First-principles data

formula & case & functional & remark & result \\
\hline
bare (110)-oriented molybdenum surface & C atom (bonded to 3 H and C; one of 4 alike) of intact adsorbed Zr(NEtMe)4, adsorbate coverage of 0.65 per nm² & r²SCAN on r²SCAN+rVV10 geometries & a charge-transfer final state, so the main line may lie higher & Bader charge of C with the core hole (hole charge included) -1.12 e; Bader electron gain ΔN of the adsorbate in response to core ionization (overestimates the transferred charge) 0.54 \\
amorphous Al2O3 with 7.2 OH per nm² & C atom (bonded to 3 H and N; one of 8 alike) of intact adsorbed Zr(NMe2)4, coverage 0.45 per nm² & r²SCAN on r²SCAN+rVV10 geometries & one small patch, and a learned potential made the glass; the surface is metastable, as it has a lower form; at best metastable, as a reacted form is lower & ground-state q$_{Bader}$(C) 0.31 e; Bader charge of C with the core hole (hole charge included) -0.79 e; Bader electron gain ΔN of the adsorbate in response to core ionization (overestimates the transferred charge) 0.10; difference between the highest and lowest initial-state C 1s shifts of like atoms 0.55 eV \\
bare (111)-oriented copper surface & C atom (bonded to 3 H and N; one of 3 alike) of intact adsorbed AlH3(NMe3), adsorbate coverage of 1.14 per nm² & r²SCAN on r²SCAN+rVV10 geometries & at best metastable, as a reacted form is lower; the hole is probably overscreened in this small cell; a charge-transfer final state, so the main line may lie higher & Bader charge of C with the core hole (hole charge included) -0.82 e; Bader electron gain ΔN of the adsorbate in response to core ionization (overestimates the transferred charge) 0.68 \\
Pt(111), with a quarter layer of O in fcc hollows (2×2) & C atom (in C5H4N; bonded to H and 2 C; 3.1 Å above the adsorbate-free surface's top heavy atom; one of 2 alike) of reacted pyridine (split into C5H4N (on O and Pt) and H (on Pt)), coverage 0.94 per nm² & r²SCAN on r²SCAN+rVV10 geometries & other products may be lower & ground-state q$_{Bader}$(C) 0.09 e; Bader charge of C with the core hole (hole charge included) -1.27 e; Bader electron gain ΔN of the adsorbate in response to core ionization (overestimates the transferred charge) 0.54; difference between the highest and lowest initial-state C 1s shifts of like atoms 0.10 eV \\
dried amorphous SiO2, with strained, exposed Si and 1.4 free OH per nm² & C atom (bonded to H and 2 C; C-C 1.36 to 1.44 Å; one of 2 alike) of intact adsorbed MgCp2, coverage 0.69 per nm² & r²SCAN on r²SCAN+rVV10 geometries & one small patch, and a learned potential made the glass; the surface is metastable, as it has a lower form; partly dissociated, with a bond stretched by over 18%; at best metastable, as a reacted form is lower & ground-state q$_{Bader}$(C) -0.08 e; Bader charge of C with the core hole (hole charge included) -1.22 e; Bader electron gain ΔN of the adsorbate in response to core ionization (overestimates the transferred charge) 0.12; difference between the highest and lowest initial-state C 1s shifts of like atoms 0.18 eV \\
bare (101) surface of anatase TiO$_2$ & C atom (in C6H14N; bonded to H, N and 2 C; C-N 1.47 Å, C-C 1.53 to 1.54 Å) of the adsorbed product of the step SiH3* → SiH2* + H* (earlier: SiH3(NiPr2) dissociates at its bond to NiPr2), adsorbate coverage of 0.86 per nm² & r²SCAN on r²SCAN+rVV10 geometries & the product may have lower forms & ground-state q$_{Bader}$(C) 0.39 e; Bader charge of C with the core hole (hole charge included) -0.69 e; Bader electron gain ΔN of the adsorbate in response to core ionization (overestimates the transferred charge) 0.25 \\
fluorinated monoclinic HfO2(001), with 7.6 bridging F per nm² & C atom (bonded to 3 H and C; one of 2 alike) of intact adsorbed Ru(EtCp)2, coverage 0.95 per nm² & r²SCAN on r²SCAN+rVV10 geometries & one of several forms of this termination; the surface is metastable, as it has a lower form & ground-state q$_{Bader}$(C) 0.08 e; Bader charge of C with the core hole (hole charge included) -1.07 e; Bader electron gain ΔN of the adsorbate in response to core ionization (overestimates the transferred charge) 0.06; difference between the highest and lowest initial-state C 1s shifts of like atoms 0.18 eV \\
clean NiSi(010) (Pnma setting, b the shortest axis) & C atom (bonded to 3 C and O) of intact adsorbed tBuOH, adsorbate coverage of 0.89 per nm² & r²SCAN on r²SCAN+rVV10 geometries & the thin slab distorts; the surface is metastable, as it has a lower form & ground-state q$_{Bader}$(C) 0.35 e; Bader charge of C with the core hole (hole charge included) -0.65 e; Bader electron gain ΔN of the adsorbate in response to core ionization (overestimates the transferred charge) 0.52 \\
W(110), with half a layer of O in threefold hollows (2×1) & C atom (in C6H18N3Ti; bonded to 3 H and N; one of 6 alike) of the adsorbed product of the step Ti(NMe2)4 → Ti(NMe2)3* + NMe2*, coverage 0.88 per nm² & r²SCAN on r²SCAN+rVV10 geometries & the product may have lower forms & ground-state q$_{Bader}$(C) 0.34 e; Bader charge of C with the core hole (hole charge included) -0.79 e; Bader electron gain ΔN of the adsorbate in response to core ionization (overestimates the transferred charge) 0.46; difference between the highest and lowest initial-state C 1s shifts of like atoms 0.31 eV \\
bare (111)-oriented palladium surface & C atom (in C2H5; bonded to 2 H and C, and to Pd of the surface) of the adsorbed product of the step ZnEt2 → ZnEt* + Et*, adsorbate coverage of 0.95 per nm² & r²SCAN on r²SCAN+rVV10 geometries & the product may have lower forms & ground-state q$_{Bader}$(C) -0.06 e; Bader charge of C with the core hole (hole charge included) -1.04 e; Bader electron gain ΔN of the adsorbate in response to core ionization (overestimates the transferred charge) 0.83 \\